First-principles data

Q: What does HSE06 at r2SCAN's lattice give for a Hf dopant on a Si site complexed with an O self-interstitial in alpha-quartz SiO$_{2}$ (charge state -1, C1 symmetry)?
A: The bond length O-Si (at the defect) is 1.787 Å.